Computed values

According to optB88-vdW, PdS₂Br₆ (space group P-1) (at 8 GPa) (remark: doubtful: the gap is so narrow that the bands may be inverted) has an electron effective mass of 0.32 m_0.

At the SOGGA level, ordered InSn₀.₅Ge₀.₅Se₂ (space group P2/m) shows a volume of 23.8 Å^3/atom.

At the DFT (PBEsol) level, Mg₂SnTe₃ (space group P-3m1) shows a lowest zone-center optical phonon frequency (negative if imaginary) of 57.54 cm-1.

According to hybrid DFT (HSE06), Cs₂NaFeF₆ (space group Fm-3m) (remark: doubtful: two programs disagree under PBEsol) has a calculated bandgap of 5.32 eV.